HSE06 hybrid DFT gives ordered Hf₀.₅Zr₀.₅TiNiRu (space group P4̄m2) a density of states within about 0.2 eV of the Fermi level of 0.657 states/eV per atom, a shear modulus (Hill average) of 43.89 GPa, a Young's modulus (Hill average) of 122.0 GPa, an elastic constant C11 of 256.0 GPa, an elastic constant C12 of 139.9 GPa and an elastic constant C13 of 163.9 GPa. DFT (PBEsol) gives Au₃PdIn₂ (space group P3m1) a density of states within about 0.2 eV of the Fermi level of 0.319 states/eV per atom. HSEsol gives Ni8Ga (space group I4/mmm) a density of states within about 0.2 eV of the Fermi level of 0.358 states/eV per atom, a spin polarisation near the Fermi level of -38.96 % and a largest spin moment on one atom of 0.820 μB. r2SCAN meta-GGA gives Fe₂Co₃ (space group P3m1) (uniaxial [0001] strain of -2%) a density of states within about 0.2 eV of the Fermi level of 0.920 states/eV per atom, a spin polarisation near the Fermi level of -72.93 %, a largest spin moment on one atom of 2.791 μB, an energy relative to the unstrained cell of 5.083 meV/atom and a uniaxial stress, positive in tension of -6.209 GPa. DFT (PBEsol) predicts that RhCo₃Ni₂ (space group Amm2) (biaxially strained by -1.2% in the (001) plane) has a density of states within about 0.2 eV of the Fermi level of 0.927 states/eV per atom, a spin polarisation near the Fermi level of -54.57 %, a largest spin moment on one atom of 1.772 μB, an energy relative to the unstrained cell of 4.434 meV/atom and a mean in-plane stress, positive in tension of -5.250 GPa. r2SCAN meta-GGA predicts that RuCo₄NiGa₂ (space group R3̄m) has a density of states within about 0.2 eV of the Fermi level of 0.263 states/eV per atom, a spin polarisation near the Fermi level of 43.70 % and a largest spin moment on one atom of 1.607 μB. GFN1-xTB (tight binding) gives 1T-TiS₂ (remark: doubtful: it relaxed to a cell whose proportions differ from the given one's by over 8%) a density of states within about 0.2 eV of the Fermi level of 1.671 states/eV per atom, a mean Fermi velocity of 0.515 10⁵ m/s, a shear modulus (Hill average) of 15.46 GPa, a Young's modulus (Hill average) of 41.84 GPa, an energy relative to the C2/m structure of 16.79 meV/atom and a Poisson's ratio (Hill average) of 0.353. r2SCAN meta-GGA gives Mn₂FePtPd₂ (space group P4mm) (in the Mn₂FePtNi₂ lattice) a density of states within about 0.2 eV of the Fermi level of 0.354 states/eV per atom, a spin polarisation near the Fermi level of -39.58 % and a largest spin moment on one atom of 3.954 μB. BLYP predicts that ZrAgGe (space group P4/nmm) (in the ZrCuGe lattice) has a density of states within about 0.2 eV of the Fermi level of 0.441 states/eV per atom. vdW-DF-cx gives ordered Ga₁.₅Al₀.₅NAs (space group Pm) (biaxially strained by -2% in the (001) plane) a density of states within about 0.2 eV of the Fermi level of 0.048 states/eV per atom. DFT-LDA predicts that Ca₂Fe₂Pb₂C (space group C2/m) has a density of states within about 0.2 eV of the Fermi level of 0.552 states/eV per atom. rev-vdW-DF2 gives Ta₃W₂Mo₃ (space group Pmmm) (biaxially strained by +1% in the (001) plane) a density of states within about 0.2 eV of the Fermi level of 0.515 states/eV per atom, an energy relative to the unstrained cell of 4.622 meV/atom and a mean in-plane stress, positive in tension of 4.694 GPa. r2SCAN meta-GGA predicts that AuBi (space group I4/m) has a density of states within about 0.2 eV of the Fermi level of 0.413 states/eV per atom. DFT (PBEsol) gives PuPt₂Si₂ (space group P4/nmm) (+1.5% equibiaxial strain in (001), other strain components zero) (remark: not the ground state) a density of states within about 0.2 eV of the Fermi level of 2.244 states/eV per atom, a spin polarisation near the Fermi level of 79.10 %, a largest spin moment on one atom of 4.978 μB, an energy relative to the unstrained cell of 7.829 meV/atom and a mean in-plane stress, positive in tension of 4.700 GPa. rev-vdW-DF2 gives Ba₂PtAl (space group R3m) a density of states within about 0.2 eV of the Fermi level of 1.034 states/eV per atom and a mean Fermi velocity of 2.994 10⁵ m/s. HSE06 hybrid DFT predicts that Co₄AgRu₅ (space group P4/mmm) has a density of states within about 0.2 eV of the Fermi level of 0.421 states/eV per atom, a spin polarisation near the Fermi level of -8.88 % and a largest spin moment on one atom of 2.192 μB.